Compound	Symmetry	Case	Functional	out-of-plane strain normal to (0001) [%]
NiRu	#166	-1% (0001) biaxial strain	DFT-PBE	0.604
Ti2CN	#166	-3% (0001) biaxial strain	DFT-PBE	1.767
HgSn2SeTe2	#164	-0.5% (0001) biaxial strain	DFT-PBE	0.665
Ge2SbGaTe5	P3m1	-0.8% biaxial strain in the (0001) plane	rev-vdW-DF2	0.896
2H-WS2	P63/mmc	-1.5% biaxial strain in the (0001) plane	rVV10	0.691
Ta3Hf2C5	#166	-1% (0001) biaxial strain	DFT-PBEsol	0.643
Sn5S3Se7	P3m1	-1.5% biaxial strain in the (0001) plane	r²SCAN+D3(BJ)	1.222
GaLuO3	#194	+1% (0001) biaxial strain	DFT-PBEsol	-1.167
InAg	#166	+3% (0001) biaxial strain	DFT-PBEsol	-2.391
Ga4InAsSb4	#160	+1% (0001) biaxial strain	DFT-PBEsol	-0.539
PtCoOSe	R3m	-0.8% biaxial strain in the (0001) plane	DFT-PBEsol	0.426
Ga4Fe6Li	#166	-1.5% (0001) biaxial strain	DFT-PBEsol	0.602